{"formula": "YInO3", "sg": "Cm", "xc": "r2SCAN+D3(BJ)-ATM", "remark": "doubtful: it includes the strain energy of another functional's geometry", "energy of mixing from Y2O3 and In2O3 in the C2/m structure [meV/atom]": 15.50}
{"formula": "In5O9Y", "sg": "Cm, No. 8", "xc": "HSE", "remark": "doubtful: it includes the strain energy of another functional's geometry", "energy of mixing from Y2O3 and In2O3 in the C2/m structure [meV/atom]": -1.008}